Calculated properties

According to r2SCAN, tetragonal Mo5Si3 (I4/mcm) (at 600 K) (remark: metallic, and in good metals electrons carry most of the heat; by r2SCAN, their part is 17 W/(m K) at 300 K; the lattice part leaves out scattering by electrons, so may be too high) has a phonon thermal conductivity (κ_ph) of 7.6 W/(m·K), a phonon thermal conductivity of the isotopically pure crystal of 8.0 W/(m·K), a lattice thermal conductivity κ_L for 100 nm grains of 5.5 W/(m·K), a thermal diffusivity α (lattice only) of 2.7 mm²/s, an isochoric heat capacity Cv of 2.82 MJ/(m³ K) and a C_v-weighted anharmonic phonon linewidth as % of frequency of 1.3. At the r2SCAN level, 3R delafossite CuYO₂ shows a specific isochoric heat capacity c_v at T = 298 K of 0.439 J g⁻¹ K⁻¹. At the r2SCAN level, Sn₂ZnF₆ (P2₁/c, no. 14) shows an electron Fröhlich parameter α_e of 6.50, a hole Fröhlich coupling constant of 8.61 and a mean energy of the longitudinal polar phonons of 33 meV. At the r2SCAN level, Ti₃Zn₂O₈ (P6₃mc, no. 186) (remark: has imaginary modes; without LO-TO splitting) shows a highest phonon wavenumber at q = 0 (without LO–TO splitting) of 729 cm^-1. According to r²SCAN and r²SCAN+rVV10, Ga₂Mg₂Se₂S₃ (P3̄m1, no. 164) has a static k value of 10.2. According to r²SCAN with spin–orbit coupling, CuYSrTe₃ (Cmcm, no. 63) (remark: The undoped crystal's own electrons and holes change the coefficient by 10 μV/K or more up to 10¹⁹ per cm³ at 900 K, and the second set's often at heavier doping and lower temperature too. Those values hang on the gap, and on giving electrons and holes the same relaxation time. r2SCAN usually makes a gap too narrow. HSE06 gives these bands a gap of 0.97 eV) has a thermoelectric power of the undoped crystal at 600 K with density-of-states scattering of 72 μV K⁻¹ and a thermoelectric power of the undoped crystal at 900 K with density-of-states scattering of -25 μV K⁻¹. At the HSE06 with spin–orbit coupling level, n-type carriers in perovskite SnSrO₃ (Pnma, no. 62) shows a thermopower at 300 K for a doping level of 1e+18 cm⁻³ of -354 μV K⁻¹, a thermopower at 300 K for a doping level of 1e+19 cm⁻³ of -169 μV K⁻¹ and a thermopower at 300 K for a doping level of 1e+20 cm⁻³ of -48 μV K⁻¹. According to r²SCAN with spin–orbit coupling, n-type carriers in PtBaTeO₆ (P312, no. 149) has a thermopower at 600 K for a doping level of 1e+18 cm⁻³ of -715 μV K⁻¹, a thermopower at 600 K for a doping level of 1e+19 cm⁻³ of -517 μV K⁻¹, a thermopower at 600 K for a doping level of 1e+20 cm⁻³ of -325 μV K⁻¹ and a thermopower at 600 K for a doping level of 1e+21 cm⁻³ of -158 μV K⁻¹.